Computed values

Within PW6B95-D3(BJ)//ωB97X-D3(BJ), GaF3 + SiCl2 → Ga(SiCl2F)F2 (insertion, gas phase) is found to have a ΔH_r(T = 298 K) of -229.6 kJ/mol.

the gas-phase reaction Si(CH3)2(N(CH3)2)2 + Si(OH)(NH2)3 → Si(CH3)2(N(CH3)2)(OSi(NH2)3) + HN(CH3)2 (second reactant: a molecular model of a silanol on nitride; surface modeled: silicon nitride) was studied in PBE0-D3(BJ)//ωB97X-D3(BJ) (remark: not checked against measurements), where its ΔH_r(T = 298 K) equals -66.1 kJ/mol.

Within PBE0-D3(BJ), the gas-phase reaction cyclo[C(CCH2)CHCHCHCH] → cyclo[C(CCH)CHCHCHCH] + H is found to have a ΔH_r(T = 298 K) of 339.0 kJ/mol and a ΔS at 298 K and 1 bar of 120 J/(mol K).

the gas-phase reaction SiHBr3 → SiBr2 + HBr was studied in ωB97M-V//PBE0-D3(BJ) (remark: not checked against measurements), where its ΔH_r(T = 298 K) equals 209.3 kJ/mol.

Within r2SCAN-D4//ωB97X-D3(BJ), the gas-phase insertion TiCl4 + SiCl2 → Ti(SiCl3)Cl3 (remark: the same calculation in ωB97M-V missed its lab check on transition metals' reaction enthalpies) is found to have a ΔH_r(T = 298 K) of -78.7 kJ/mol.

Within PW6B95-D3(BJ)//ωB97X-D3(BJ), gas-phase silyl group transfer between RuOF4 and SiH4 producing RuO(SiH3)F3 and HF (remark: not checked against measurements; a species has a lower, rearranged form) is found to have a ΔH_r(T = 298 K) of -108.8 kJ/mol.

the gas-phase reaction Pt(CH3)2(CO)2 → Pt(CH3)(CO)2 + CH3 was studied in r2SCAN+rVV10//PBE0-D3(BJ) (remark: not checked against measurements), where its ΔH_r(T = 298 K) equals 246.1 kJ/mol.

the gas-phase reaction AlBr2Cl → AlBrCl + Br was studied in r2SCAN-D4//PBE0-D3(BJ) (remark: not checked against measurements), where its ΔH_r(T = 298 K) equals 402.3 kJ/mol.